{"compound": "Al", "space_group": "Fm-3m, cubic", "system": "P randomly substituted for Al, 12.0 defects per 100 lattice sites", "method": "DFT-PBEsol", "typical nearest-neighbor distance d(P–P) [Å]": 3.31, "typical shortest P–Al distance for each P atom [Å]": 2.51, "typical nearest-neighbor distance d(Al–Al) [Å]": 2.77}
{"compound": "Sr-deficient perovskite SrTiO3 with 1 Sr-site vacancy and 1 Sr-site Ti per 4 f.u.", "system": "lowest-energy configuration found, zero stress, space group P1", "method": "r²SCAN+rVV10", "remark": "not checked against measurements", "effective co-ordination number of titanium": 4.7, "largest titanium shift from the ideal position [Å]": 1.43, "largest oxygen shift from the ideal position [Å]": 1.11}
{"compound": "gas-phase reaction Te(NHMe)2 → Te(NHMe) + NHMe", "method": "a collision-limit estimate on ωB97M-V//PBE0-D3(BJ)", "remark": "not checked against measurements", "common logarithm of an upper bound on the high-pressure-limit rate constant in s⁻¹ at 200 °C": -2.6, "common logarithm of an upper bound on the high-pressure-limit rate constant in s⁻¹ at 300 °C": 1.2, "common logarithm of an upper bound on the high-pressure-limit rate constant in s⁻¹ at 400 °C": 3.8}
{"compound": "amorphous SiO2 with one OH group per six Si atoms (Si36O75H6 model)", "system": "reaction Si-O + H2O → Si-OH + H-O of one molecule with one Si-O bond, representative scissile bond of 1.62 Å, attacked Si center 4-fold coordinated by O, departing O 2-fold by Si with a bond angle of 142°", "method": "PBE0-D3(BJ) on r²SCAN+rVV10 geometries", "remark": "barely checked against measurements; the glass is a bond-switching model; probably about 0.2 eV too low, to judge by coupled cluster on molecules", "relative TS energy ΔETS (w.r.t. the gas-phase reactant and guest-free glass) [eV]": 1.27, "barrier height from the molecule's lowest-energy configuration adjacent to the bond [eV]": 1.93}
{"compound": "pristine ruthenium (0001) substrate", "system": "O atom (bonded to C, and to Ru of the surface) of intact adsorbed tBuCOOH, adsorption density 0.99 nm⁻²", "method": "r²SCAN ΔSCF on r²SCAN+rVV10 geometries", "remark": "not checked against measurements", "core-level O 1s binding-energy shift (relative to O bonded to C in gaseous tBuCOOH, after adding the adsorbate-free surface's work function) [eV]": -0.59, "initial-state part of the O 1s shift (relative to O bonded to C in gaseous tBuCOOH, after adding the adsorbate-free surface's work function) [eV]": 2.25, "final-state (screening) part of the O 1s shift (relative to O bonded to C in gaseous tBuCOOH, after adding the adsorbate-free surface's work function) [eV]": -2.84}
{"compound": "CH4 on hydroxylated β-Ga2O3(010) (5.8 terminal and 5.8 bridging OH per nm²)", "system": "not dissociated, surface concentration 0.73E14 cm-2", "method": "r²SCAN+rVV10", "adsorption-induced deformation energy of the surface [eV]": 0.00, "adsorbate distortion energy [eV]": 0.00, "ΔE_int of the deformed adsorbate and slab [eV]": -0.25, "non-local dispersion part of the adsorption energy [eV]": -0.13, "adsorption-induced change in zero-point energy [eV]": 0.04, "highest normal-mode wavenumber of the adsorbate in the harmonic approximation [cm-1]": 3137}
{"compound": "ZnO (P63mc) with In on 1.39% of the Zn sites (5.9×10²⁰ cm⁻³)", "system": "periodic array of neutral dopants, at the undoped r2SCAN lattice, no spin-orbit coupling", "method": "DFT (r2SCAN)", "remark": "the same calculation in HSE06 missed its lab check", "εF − εv [eV]": 2.018, "absorption-edge blueshift [eV]": 0.873, "m*_opt (electrons) [m₀]": 0.401, "bare free-carrier plasmon energy [eV]": 1.42}
{"compound": "hydroxylated monoclinic ZrO2(-111), with 4.5 bridging OH per nm²", "system": "reaction C6H11* + H2 → C6H12 + H* at a full inhibitor layer of 3-hexyne (bound by hexyne + H* → C6H11*; 3.0 per nm²), 1.33 nm² cell, gas at 10 Pa", "method": "transition-state theory on optB88-vdW//r²SCAN+rVV10", "remark": "r2SCAN+rVV10 missed its lab check on layers' densities and losses; the adsorbed and transition states count from slightly different forms of the surface; the reference surface relaxed to a lower form; with estimated vibrations", "log10 k_fwd (k_fwd in s⁻¹, adsorbed reactant) at 250 °C": -14.6}
{"compound": "bare β-Si3N4(0001)", "system": "O atom (in C5H7O2; bonded to C, and to Si of the surface; accepting an H bond from N; one of 2 alike) of reacted acetylacetone (enol) (split into C5H7O2 (on N and Si) and H (on N)), coverage 0.67 per nm²", "method": "r²SCAN on r²SCAN+rVV10 geometries", "remark": "the surface is metastable, as it has a lower form; other products may be lower", "net Bader charge of the oxygen atom in the ground state [e]": -1.30, "O Bader charge (core-hole state, incl. hole charge) [e]": -0.76, "Bader electrons gained by the adsorbate upon core-hole creation (overestimates the charge transfer)": 0.35, "difference between the highest and lowest initial-state O 1s shifts of like atoms [eV]": 0.20}
{"compound": "Ru_6 cluster on the clean α-MoO3(010) surface", "system": "prior to any reaction with the substrate", "method": "DFT-PBEsol", "remark": "the same calculation in r2SCAN+rVV10 missed its lab check", "energy of the heaped or upright form less the flat-lying form [eV]": -0.35}
{"compound": "formation of P(O)(OH)2(OSiH2NH2) and SiH3(NH2) from SiH2(NH2)(NHSiH3) and H3PO4 in aqueous solution", "system": "1 M undissociated species in pure water, implicit solvent only", "method": "ωB97M-V/C-PCM//B3LYP-D4", "remark": "checked against only a few measurements", "Gibbs free energy of reaction at 25 °C [kJ mol⁻¹]": -36.0}
{"compound": "P42/nmc-phase HfO2 whose cation sites are 3.12% Mg and whose O sites are 1.56% vacant, the vacancies compensating the dopant", "system": "σ = 0, single SQS configuration, Hf31MgO63", "method": "DFT-PBEsol", "remark": "not checked against measurements; the tetragonal cell is distorted, and is tetragonal only on average; the cell is held, and may deform if free", "mean high-frequency relative permittivity": 5.09}
{"compound": "GaN(0001), with three F for every four top Ga atoms", "system": "reaction Ga* + F* + Al(CH3)3(g) → Ga(CH3)* + AlF(CH3)2(g) at a top Ga atom (originally bonded to 3 N and 3 F), 1.40 nm² supercell", "method": "RPBE//r²SCAN+rVV10", "remark": "not checked against measurements; the polar slab has an unscreened field", "reaction energy of the ligand's uptake [eV]": -1.20}
{"compound": "the reaction Al(N(CH3)2)I* → AlI* + N(CH3)2* on Al-terminated Al3Ta(110)", "method": "RPBE//rev-vdW-DF2", "barrier height from the adsorbed reactant to the transition state [eV]": 1.08}
{"compound": "gaseous FeI2(CO)4", "system": "name: tetracarbonyldiiodoiron", "method": "binary-encounter-Bethe (BEB) theory on Hartree-Fock orbitals with an ωB97M-V threshold", "remark": "not checked against measurements; Hartree-Fock's electronic state may differ from DFT's", "total ionisation cross section σ_ion for 70 eV electrons [Å²]": 22.3, "total ionisation cross section σ_ion for 100 eV electrons [Å²]": 21.8, "total ionisation cross section σ_ion for 200 eV electrons [Å²]": 17.6, "total ionisation cross section σ_ion for 500 eV electrons [Å²]": 10.7, "total ionisation cross section σ_ion for 1000 eV electrons [Å²]": 6.59}
{"compound": "O-vacancy defect near the interface between Al2O3 and Al0.25Ga0.75N(0001)", "system": "2.7 Å from the Ga-face Al0.25Ga0.75N (0001) interface (interface 1) into the amorphous Al2O3, bonded to 4 Al", "method": "DFT (r2SCAN)", "remark": "one site in one model; one charge is only metastable; not converged with the cell's size; a lower structure may be missing; the same calculation in HSE06 missed its lab check", "energy of the +2/+1 transition level relative to the valence-band edge of Al0.25Ga0.75N [eV]": 3.61}